## gas-phase reaction GeH2Br2 → GeH2Br + Br
ωB97M-V//PBE0-D3(BJ) results
BDE at 298 K: 323.2 kJ mol⁻¹
ΔG_rxn at 298 K and 1 bar: 282 kJ mol⁻¹
ΔG_rxn at 500 K and 1 bar: 253 kJ mol⁻¹
ΔG_rxn at 700 K and 1 bar: 225 kJ mol⁻¹

## wurtzite Al0.75Sc0.25N carrying Zn on the cation sublattice at 2.08% site occupancy and O on the anion sublattice at 2.08% site occupancy, stress-free, one quasi-random Al35Sc12ZnN47O cell
r2SCAN+rVV10 results
CN_eff(Al): 4.0
mean bond length around Al: 1.900 Å
CN_eff(Sc): 4.0
mean bond length around Sc: 2.071 Å
CN_eff(Zn): 3.8
mean bond length around Zn: 2.016 Å

## the gas-phase reaction Ru(CH2CHCHCH2)(CO)3 → Ru(CH2CHCHCH2)(CO)2 + CO
a collision-limit estimate on CCSD(T)//PBE0-D3(BJ) with Lindemann falloff results
remark: not checked against measurements
upper bound on the rate constant as log10(k/s⁻¹), 300 °C, 100 Pa N2: 3.5

## AlMe2Cl adsorbed on bare Ge(100), with buckled dimers (p(2×2)), coverage 0.78 per nm², intact
r2SCAN+rVV10 results
remark: at best metastable, as a reacted form is lower in r2SCAN+rVV10
surface preparation energy (distortion to the adsorption geometry): 0.30 eV
ΔE_def of the adsorbate: 0.92 eV
interaction energy between the distorted adsorbate and distorted surface: -2.75 eV
non-local van der Waals contribution to the adsorption energy: -0.32 eV